Simulation summary

- AgGaSeSO8 (Cm): SevenNet-l3i5 (machine-learned potential) highest zone-center phonon frequency of the computed cell 1135 1/cm